trigonal N2 Nb1 Ta1 (P3̄m1); MACE-MPA-0 (machine-learned potential) (remark: without LO-TO splitting); highest zone-center phonon frequency 496 cm⁻¹
monoclinic Hf2 N3 V1 (P2/m), +1.2% biaxial strain in the (001) plane; PBEsol; lattice constant a 5.467 Å; lattice constant b 3.145 Å; lattice constant c 7.503 Å; density 11.58 g/cm³; mean distance to the nearest neighbour 2.156 Å; shortest distance from Hf to its first shell of neighbours 2.115 Å